crystal & case & functional & remark & reaction energy per pair of charges placed on the surfaces, relative to the clean slab (negative if favourable) [eV] \\
\hline
free-standing (001) slab of polar orthorhombic (Pca21) ZrO2 with 2 cation layers & 1×2 slab, polar c axis, 1 extra O²⁻ on the as-cut positive face and as many missing from the as-cut negative face per 53 Å² cell & PBEsol on r²SCAN+rVV10 geometries & not checked against measurements; the film left that phase as it relaxed, and what it became depends on the search; rough, as the bare film leaves this phase & -1.301 \\